DFT results

HSE06 at r2SCAN's lattice gives a H–O defect pair (Hᵢ–Oᵢ) in low quartz (SiO₂) (charge +1, C1 symmetry) a d(H···O) from the defect H to the closest acceptor it faces of 1.621 Å and a d(O–H) at the defect of 0.996 Å.

r²SCAN gives a H–O defect pair (Hᵢ–Oᵢ) in alpha-Al₂O₃ (charge +1, C1 symmetry, atom: the defect's H, with 1 O as neighbours) a H...O separation to the closest acceptor toward which the O-H bond is directed of 1.35 Å, a D···A distance (O–H···O, nearest acceptor faced by the bond) of 2.38 Å and an O-H···O angle to the nearest acceptor that the O-H bond points toward of 168 °.